First-principles data

| crystal | space group | case | method | remark | result |
|---|---|---|---|---|---|
| reaction TiCpCl* → TiCl* + (Cp)* on Al-terminated Al3Ti(110) | - | - | RPBE//rev-vdW-DF2 | only an estimate, as no saddle converged | activation energy from the adsorbed reactant 1.52 eV |
| the reaction TiCl4* + Al* → TiCl3* + AlCl* on Al-terminated γ-TiAl(110) | - | - | harmonic transition-state theory on RPBE//rev-vdW-DF2 | may include the slab's own magnetism; the saddle is only one stage's, and another may be higher; DFT didn't follow the whole path | common logarithm of the rate constant of the back reaction in s⁻¹ per site, at 300 °C and unit coverages 3.3 |
| gas-phase electron-impact dissociative ionization GaHBr + e⁻ → Br⁺ + GaH + 2e⁻ | - | - | PBE0-D3(BJ)//ωB97X-D3(BJ) | not checked against measurements | 0 K thermochemical limit for the reaction 14.23 eV |
| vacancy-compensated antipolar Pbca-HfO2 (6.25 cation% Al, 3.12 cation% Si, 1.56% of O sites vacant) | - | zero pressure, one Hf29Al2SiO63 SQS | DFT (LDA) | not checked against measurements | relative energy (polar Pca2_1 phase = 0) 8.5 meV per formula unit |
| amorphous mixed oxide of indium, gallium and zinc in the atomic proportions 5:1:6 | - | O atom (bonded to 3 In and 1 Ga; 2.81 Å from the defect) at an O vacancy holding two H (charge 0; as two H on metals; the missing O was bonded to 1 In and 3 Zn; nearest metals Zn at 1.9 Å, Zn at 1.9 Å, In at 2.1 Å, Zn at 2.2 Å and In at 3.6 Å) | DFT-r2SCAN | not checked against measurements; a learned potential made the glass; with the core hole its sign may differ | initial-state O 1s binding energy relative to the average for oxygen in the defect-free film 0.60 eV; change in the atom's initial-state O 1s binding energy on introducing the defect -0.02 eV |
| gas-phase dissociation Zr(iPr)(OMe)3 → Zr(OMe)3 + iPr | - | - | r2SCAN-D4//ωB97X-D3(BJ) | not checked against measurements | BDE at 0 K 2.40 eV |
| Pd2Sb2Sr | #129 | r2SCAN-optimized geometry | PBEsol + Boltzmann transport with a constant relaxation time | the same calculation in r2SCAN missed its lab check on Hall coefficients for a constant mean free path; so anisotropic that a polycrystal's value can lie far from the mean | low-field Hall coefficient R0 for H ∥ a at T = 295 K 5.34 ×10⁻¹⁰ m³/C; low-field ordinary RH (295 K, H ∥ c) -1.94 ×10⁻¹⁰ m³/C; ordinary RH at 295 K (low-field limit, directional average, negative if electron-like) 2.91 ×10⁻¹⁰ m³/C |
| hydroxylated α-Al2O3(0001) surface with 15.3 bridging OH groups per nm² | - | surface O atom (bonded to H and Al, and to Ta of the adsorbate; donating 2 H bonds to O; 0.4 Å above the adsorbate-free surface's top heavy atom) beside intact adsorbed TaF5, adsorbed at a surface density of 0.73 × 10¹⁴ per cm² | r2SCAN on r2SCAN+rVV10 geometries | a bond of the surface opens | Q_Bader of O (ground state) -1.42 e; final-state partial charge on O from Bader analysis, including the charge of the core hole -0.89 e |